Formula  Case  Theory  Remark  lg of the substrate-to-substrate uptake rate ratio, Mo(110) divided by SiOCH, T = 250 °C
bare Mo(110) versus methylated amorphous SiO2 (SiOCH model) with 2.8 Si-CH3 per nm² and 1.4 OH per nm²  initial uptake of MoCl5 after the inhibitor butanal (100 Pa; a full layer wherever it stays), partial pressure of the precursor: 10 Pa  transition-state theory on rev-vdW-DF2//r²SCAN+rVV10 (no better than guessing on published processes)  this method missed its lab check on sticking probabilities; first steps on ideal surfaces, not a film's selectivity; one patch of a glass that a learned potential made; the slab may have a lower form; this approach missed its lab check on selectivity; uptake on Mo(110) is rough  -2.3